At the PBEsol with spin–orbit coupling + Landauer transport level, Ti solutes at the coherent Σ3 (112) twin, tilt axis [1-10], in bcc W (sitting substitutionally on W positions, solute excess counted as 1.36 solute atoms per nm²) (remark: the same calculation in r2SCAN missed its lab check on pure metals' clean boundaries; the solute hardly binds there; the solute's site lies off the boundary plane; the functionals differ widely on the added resistance; may not be converged) shows a specific resistance added to the clean boundary's of 0.070 fΩ m², a specific resistance of 1.26 fΩ m², a mean electron reflection probability of 49.7 % and a Landauer conductance per area of 0.3933 ×10¹⁵ S/m².
At the PBEsol + Landauer transport level, Si at the Σ5 (210)[001] symmetric tilt grain boundary in fcc Al (substituting for Al, 1.12 solute atoms per nm²) (remark: the same calculation in r2SCAN missed its lab check on pure metals' clean boundaries; may not be converged) shows a specific resistance added to the clean boundary's of -0.002 fΩ m², a specific resistance of 0.384 fΩ m², a mean electron reflection probability of 36.5 % and a Landauer conductance per area of 0.9489 ×10¹⁵ S/m².
According to PBEsol + Landauer transport, Mn at the Σ3 (112)[1-10] symmetric tilt grain boundary in fcc Rh (substituting for Rh, 2.83 solute atoms per nm²) (remark: the same calculation in r2SCAN missed its lab check on pure metals' clean boundaries; the solute hardly binds there; the solute's site lies off the boundary plane; what a magnetic solute adds depends strongly on the functional; may not be converged) has a specific resistance added to the clean boundary's of 0.077 fΩ m², a specific resistance of 0.462 fΩ m², a mean electron reflection probability of 51.6 % and a Landauer conductance per area of 1.115 ×10¹⁵ S/m².
At the PBEsol with spin–orbit coupling + Landauer transport level, Zn at the Σ5 (310)[001] symmetric tilt grain boundary in fcc Ir (sitting substitutionally on Ir positions, solute excess counted as 4.28 solute atoms per nm²) (remark: the same calculation in r2SCAN missed its lab check on pure metals' clean boundaries; the solute changed the boundary's structure; may not be converged) shows a specific resistance added to the clean boundary's of -0.055 fΩ m², a specific resistance of 0.771 fΩ m², a mean electron reflection probability of 60.0 % and a Landauer conductance per area of 0.7790 ×10¹⁵ S/m².
According to PBEsol + Landauer transport, Ni in the core of the Σ13 (510)[001] STGB in FCC Cu (sitting substitutionally on Cu positions, solute excess counted as 1.02 solute atoms per nm²) (remark: the same calculation in r2SCAN missed its lab check on pure metals' clean boundaries; the solute hardly binds there; the solute's site lies off the boundary plane; may not be converged) has a specific resistance added to the clean boundary's of 0.018 fΩ m², a specific resistance of 0.129 fΩ m², a mean electron reflection probability of 12.8 % and a Landauer conductance per area of 0.9878 ×10¹⁵ S/m².